{"formula": "CaMgCu(100) surface", "sg": "P4/nmm", "case": "4.2 Å slab", "xc": "r2SCAN+D3(BJ)", "electron work function [eV]": 2.7}